We ran r²SCAN on Ni6AuZnN2 (Fm-3m) and found that its d ln M/d ln V is 8.81 and its bulk modulus B is 221 GPa. We ran r²SCAN on NaRbGeF6 (P312) and found that its principal component of the electric field gradient at the fluorine site is 13.2 ×10²¹ V/m² and its asymmetry parameter of the electric field gradient at F is 0.07. When Hf4Ru3Rh intermetallic (I4/mmm) is calculated with r²SCAN, the shear elastic modulus is 83.5 GPa, the E-modulus is 220 GPa, the ν is 0.32, the theoretical density is 13.7 g/cm³, the bulk modulus B is 203 GPa and the universal anisotropic index is 0.04. When Ni2Al5 intermetallic (P63/mmc) is calculated with r²SCAN, the reflectance (λ = 450 nm) is 61 %, the reflectance (λ = 550 nm) is 63 %, the reflectance (λ = 633 nm) is 60 % and the reflectance (λ = 650 nm) is 60 %.